Hf (P63/mmc), vacancy-mediated migration of Sb, on Hf's site, paired with a vacancy of Hf
functional: DFT (r2SCAN)
magnetic moment of Sb in the lowest-energy state: 0 μB
relaxation volume in the lowest-energy state: -10.6 Å^3
nearest antimony-hafnium separation in the lowest-energy state: 3.08 Å